Computed values

trigonal C4 Nb2 Ti1 W1 [P3m1]
functional: r2SCAN
density of states within about 0.2 eV of the Fermi level: 0.526 states/eV per atom

monoclinic B1 O1 Ti4 [P2/m]
functional: MACE-MPA-0 (machine-learned potential)
bulk modulus: 129 GPa